{"compound": "rocksalt magnesium oxide", "system": "Ni_Mg defect", "method": "DD-RSH-CAM", "remark": "this method missed its lab check on levels", "photoluminescence linewidth at room temperature for recombination of a conduction-band electron with the defect in charge state +1 [eV]": 0.81}
{"compound": "boron carbide", "space_group": "Cm", "system": "Co_i defect", "method": "DD-RSH-CAM", "remark": "a lower state may be missing; this method missed its lab check on levels", "PL band width W(300 K) for hole capture by the 0 state [eV]": 0.46}
{"compound": "ferroelectric orthorhombic hafnium oxide", "system": "vanadium substituting for Hf", "method": "DD-RSH-CAM", "remark": "this method missed its lab check on levels", "photoluminescence linewidth at room temperature for recombination of a conduction-band electron with the defect in charge state 0 [eV]": 0.89}
{"compound": "ordered Hf0.5Zr0.5O2", "space_group": "P21", "system": "Au_Zr defect, atomically ordered alloy", "method": "DD-RSH-CAM", "photoluminescence linewidth at room temperature for recombination of a conduction-band electron with the defect in charge state -1 [eV]": 0.84}
{"compound": "3C-silicon carbide", "space_group": "F-43m", "system": "Cd_Si defect", "method": "HSE06 hybrid DFT", "photoluminescence linewidth at room temperature for recombination of a conduction-band electron with the defect in charge state 0 [eV]": 0.35}
{"compound": "Pb2ZrTiO6", "space_group": "R3m", "system": "La on Pb's site, on the 3a site with 9 O neighbours at a mean 2.77 Å", "method": "DD-RSH-CAM", "remark": "a lower state may be missing; this method missed its lab check on levels", "PL band width W(300 K) for hole capture by the 0 state [eV]": 0.64}
{"compound": "tetragonal perovskite lead titanate", "system": "F_O defect, 1b site, CN = 1 (Ti), d_avg = 1.76 Å", "method": "HSE06 hybrid DFT", "remark": "this method missed its lab check on levels", "PL band width W(300 K) for hole capture by the 0 state [eV]": 0.71}
{"compound": "Zn2SnO4", "space_group": "P4122", "system": "Bi on Zn's site, on the 4c site with 4 O neighbours at a mean 1.99 Å", "method": "DD-RSH-CAM", "photoluminescence linewidth at room temperature for recombination of a conduction-band electron with the defect in charge state +2 [eV]": 0.64}
{"compound": "zincblende indium phosphide", "space_group": "F-43m", "system": "Pd_In defect", "method": "DD-RSH-CAM", "photoluminescence linewidth at room temperature for recombination of a conduction-band electron with the defect in charge state 0 [eV]": 0.22}
{"compound": "sinoite (disilicon dinitride oxide)", "system": "Al_Si defect", "method": "DD-RSH-CAM", "remark": "a lower state may be missing; this method missed its lab check on levels", "photoluminescence linewidth at room temperature for recombination of a conduction-band electron with the defect in charge state 0 [eV]": 0.85}
{"compound": "beta-Si3N4", "space_group": "P63/m", "system": "interstitial Zn", "method": "DD-RSH-CAM", "remark": "a lower state may be missing; this method missed its lab check on levels", "photoluminescence linewidth at room temperature for recombination of a conduction-band electron with the defect in charge state +2 [eV]": 0.70}
{"compound": "cubic dysprosium oxide", "system": "Ta_Dy defect, Wyckoff 24d, CN = 6 (O), d_avg = 2.28 Å", "method": "DD-RSH-CAM", "remark": "a charge may not be stable", "PL band width W(300 K) for hole capture by the +1 state [eV]": 0.73}